Ti3ZnN (Pm-3m, no. 221) by r²SCAN → shear modulus μ 100 GPa, Young modulus 251 GPa
Ho2Re2C3 (C2/m, no. 12) by r²SCAN → shear modulus μ 106 GPa, Young modulus 268 GPa